DFT results

At the r2SCAN level, B6Nb4Ta (Cmmm) shows an average QTAIM charge of Ta of 1.56 e, an average QTAIM charge of Nb of 1.08 e and an average QTAIM charge of B of -0.98 e. At the r2SCAN level, Al3PtV12 (Pmmm) shows a crystal density of 6.72 g cm⁻³. According to r2SCAN+U+rVV10, AgCrF6 (P-1) has a dE_g/dP of -19.4 meV/GPa, a calculated bandgap volume deformation potential αV of 0.76 eV, a calculated derivative of the smallest direct gap with respect to ln V of 0.50 eV, a slope of ln(magnetic moment) vs. ln(volume) of -0.12 and a hydrostatic bulk modulus of 39.3 GPa. At the r2SCAN level, As2Bi2Pd7Sn (I4/mmm) shows an average Bader volume per Pd atom of 18.3 Å3, an average Bader volume per Sn atom of 15.8 Å3, an average Bader volume per Bi atom of 26.4 Å3 and an average Bader volume per As atom of 21.0 Å3. At the r2SCAN level, Ir2Ni3 (R-3m) shows a TC of 635 K, a magnetic transition temperature from mean-field theory (MFT) of 850 K, a paramagnetic Curie–Weiss temperature of 823 K and a width of the magnon spectrum of 808 meV. According to r2SCAN, HfLaO11Ta3 (C2) has an electric field gradient Vzz at Hf of -21.4 ×10²¹ V/m², an EFG asymmetry parameter η at the Hf site of 0.94, an absolute value of eQV_zz/h at the hafnium nucleus of 1746 MHz and a highest ν_NQR(Hf) of 338 MHz. At the r2SCAN+rVV10 level, Ta2WSe6 (C2/m) shows a heat of formation of -0.77 eV per atom. At the r2SCAN level, CuTa2O6 (P42/mnm) shows a cell volume per atom of 11.4 A^3/atom. At the r2SCAN level, AsNbO5 (P4/n) shows an average QTAIM charge of Nb of 2.92 e, an average QTAIM charge of As of 2.96 e and an average QTAIM charge of O of -1.18 e. According to r2SCAN+rVV10, BCl2Zr2 (R-3m) has an electric field gradient Vzz at Zr of 0.62 ×10²¹ V/m², an EFG asymmetry parameter η at the Zr site of 0.00, an absolute value of eQV_zz/h at the zirconium nucleus of 2.63 MHz, a highest ν_NQR(Zr) of 0.788 MHz, an electric field gradient Vzz at B of 0.04 ×10²¹ V/m² and an EFG asymmetry parameter η at the B site of 0.00. According to r2SCAN, Au2Pd5V (Pbam) has a V–Pd nearest-neighbor distance of 2.71 angstrom and a Pd–Au nearest-neighbor distance of 2.74 angstrom. According to r2SCAN+U, As2BaCoO8 (R-3) has a heat of formation of -1.68 eV per atom.